Simulation summary

Ti<sub>5</sub>Cd<sub>4</sub>N<sub>4</sub> in P-3m1 by r2SCAN meta-GGA → magnetic moment 0.0 μB per atom
Co<sub>2</sub>PmSi<sub>2</sub> in I4/mmm by r2SCAN meta-GGA (remark: 4f moments left out) → magnetic moment 0.0 μB per atom
Ca<sub>2</sub>ZnAlO<sub>7</sub>P in P2<sub>1</sub> by r2SCAN meta-GGA → volume 13 Å³ per atom
Lu2ZnSe4 in Fd-3m by r2SCAN meta-GGA → density 6.76 g/cm³, energy above competing phases 30 meV/atom, cohesive energy 4.60 eV/atom
Ga<sub>8</sub>O<sub>11</sub>F<sub>2</sub> in C2/m by r²SCAN+rVV10 → formation energy -2.2 eV per atom
Y<sub>4</sub>PI<sub>5</sub> in C2/m by r²SCAN+rVV10 → volume 32 Å³ per atom
Al<sub>5</sub>ScMg<sub>2</sub>Te<sub>5</sub>S<sub>6</sub> in R-3m by HSE06+D3 → magnetic moment 0.0 μB per atom
Zr<sub>3</sub>LaN<sub>5</sub> in P2/m by HSE06 hybrid DFT → computed band gap 0.4 eV
MgSr<sub>2</sub>Se<sub>3</sub> in Cmc2<sub>1</sub> by HSE06 hybrid DFT → computed least direct gap 3.12 eV, computed band gap with spin-orbit coupling 2.97 eV
Ir<sub>4</sub>Pt<sub>2</sub>PbNaKB<sub>7</sub>N<sub>7</sub>Te<sub>12</sub> in P1 by r²SCAN+rVV10 → magnetic moment 0.0 μB per atom
HfTiN in Pmn21 by r2SCAN meta-GGA → formation energy -1.4 eV per atom
Ta<sub>7</sub>GdO<sub>19</sub> in P-6c2 by a search for hops corrected in HSE06 (with a learned potential, which alone relaxed some or all structures) → migration barrier for interstitial Cu along the easiest path, by HSE06 0.95 eV
Ta<sub>4</sub>Ag<sub>3</sub>LiO<sub>12</sub> in R3 by r2SCAN meta-GGA → shear modulus 60 GPa, Young's modulus 159 GPa
Sc<sub>3</sub>Au<sub>2</sub>LaBa<sub>5</sub>O<sub>10</sub> in Cmcm by r2SCAN meta-GGA → magnetic moment 0.0 μB per atom
Mn6TiO8 in Fm-3m by HSE06 hybrid DFT → volume 11 Å³ per atom
CdBi<sub>8</sub>Sr<sub>3</sub>O<sub>24</sub> in P-31m by r²SCAN+rVV10 → volume 15 Å³ per atom
FeMoGe in F-43m by r2SCAN meta-GGA → density 8.58 g/cm³, energy above competing phases 70 meV/atom, cohesive energy 4.77 eV/atom
Zn11Fe6Ti6O32 in R-3m by r²SCAN+U → magnetic moment 0.0 μB per atom
RbThSnP3 in Cmcm by r²SCAN+rVV10 → bulk modulus 28 GPa
Zn<sub>3</sub>Hg<sub>3</sub>Se<sub>4</sub>S<sub>2</sub> in Fdd2 by r²SCAN+rVV10 → shear modulus 21 GPa, Young's modulus 56 GPa
AlBe<sub>2</sub>CuTe<sub>4</sub> in I-4 by a search for surface states (r²SCAN+rVV10) → computed part of the gap that surface states fill 0.57 eV, computed reach of filled surface states into the gap 0.00 eV, computed reach of empty surface states into the gap 0.57 eV
GaTi<sub>4</sub>Hf<sub>2</sub>CsSi<sub>9</sub>Te<sub>2</sub> in P-4m2 by r²SCAN+rVV10 (remark: with spin-orbit coupling) → energy above competing phases 62 meV/atom
ThLaCN in P4/nmm, (110) facet by r2SCAN meta-GGA → surface energy 0.7 J/m²
Co<sub>3</sub>SeS<sub>5</sub> in P2<sub>1</sub> by r2SCAN meta-GGA → density 5.22 g/cm³, energy above competing phases 26 meV/atom, cohesive energy 3.91 eV/atom, states at Fermi level 0.28 per eV per atom
Bi<sub>3</sub>GeVMoO<sub>12</sub> in Cc by r2SCAN meta-GGA → shear modulus 45 GPa, Young's modulus 119 GPa
In2VO4(AsO4) in Amm2 by B3LYP → magnetic moment 0.0 μB per atom
Pd<sub>2</sub>Y in Fd-3m, elements: metals by r2SCAN meta-GGA → energy of the cheapest swap of two unlike atoms 0.66 eV
Zn<sub>3</sub>Hg<sub>2</sub>GeP<sub>2</sub>Se<sub>4</sub> in P-4m2 by r2SCAN meta-GGA → shear modulus 27 GPa, Young's modulus 70 GPa
Sn<sub>5</sub>Sb<sub>6</sub> in R-3m by r2SCAN meta-GGA → bulk modulus 43 GPa
Mo<sub>2</sub>MgO<sub>7</sub> in P2<sub>1</sub>/c by HSE06 hybrid DFT → computed least direct gap 5.11 eV
Li<sub>5</sub>Si<sub>2</sub> in R-3m, (0001) facet by r2SCAN meta-GGA → adsorption energy of whole NH3 in r2SCAN -0.68 eV
Cu<sub>11</sub>Ni<sub>4</sub>Co in R-3m, (0001) facet by RPBE → adsorption energy of H by RPBE -0.08 eV, adsorption energy of S by RPBE -0.87 eV, adsorption energy of H less that of S by RPBE 0.78 eV